Computed values

Crystal  Method  Remark  Electronic reaction energy [eV]  Reaction free energy with each gas at 1 bar (200 °C) [eV]  Reaction free energy with each gas at 1 bar (300 °C) [eV]  Reaction free energy with each gas at 1 bar (400 °C) [eV]
reaction Mo(C6H6)2(g) + Si2H6(g) → MoSi2(s) + C6H6(g) + 3 C2H2(g) + 3 H2(g)  optB88-vdW//rev-vdW-DF2  this method missed its lab check, putting depositions too far uphill  3.93  0.20  -0.50  -1.21